First-principles data

Li4Pt4ZnGa7 (Fd-3m), far pair by PBEsol (remark: doubtful) -> DOS near E_F (about ±0.4 eV) 0.240 states/eV per atom, pair association energy (negative favors association) -0.035 eV